Simulation summary

According to optB86b-vdW, Ce2AsCl2I [P4mm] (+3% uniaxial strain along [001]) has a net magnetization of 0.31 μB/atom. At the SevenNet-0 (machine-learned potential) level, WCrNi6 [Pmm2] (-2% uniaxial strain along [010]) shows a strain-induced change in total energy of 3.613 meV per atom and a uniaxial stress (tension positive) of -5.060 GPa. At the DFT (r2SCAN) level, Sc4TaNbCo6 [I4/mmm] shows a c13 of 71.87 GPa, a c33 of 232.2 GPa, a c44 of 71.90 GPa, a max. atomic spin moment m_s of 1.332 Bohr magnetons, an isotropic Poisson ratio (VRH) of 0.262 and a longitudinal wave velocity of the polycrystalline aggregate of 5.536 km s⁻¹. At the optB88-vdW level, Sc2PdSb3 [P-4m2] (-1.5% biaxial strain in the (001) plane) shows a computed band-gap energy of 0.00 eV. At the HSE06+D3 level, C4H8N2O2Se [P-1] (+3% uniaxial strain along [010], other dimensions held) shows a computed lowest direct band-gap energy E_dir of 3.575 eV, a hole effective mass m_h* harmonically averaged over directions of 4.705 m_0 and a uniaxial stress (tension positive) of 0.370 GPa. According to r2SCAN+D3(BJ), C3H12AlN [R3m] (on the lattice of C3H12GaN) has an electron effective mass of 1.63 m_0. At the MS-B86bl level, SrMg2InGe [I4mm] (at 4.5 GPa) shows a DOS near E_F (about ±0.2 eV) of 0.250 states/eV per atom. According to DFT (LDA), Pb3Mg3S2Se4 [P-3m1] has a hole effective mass m_h* harmonically averaged over directions of 0.201 m_0.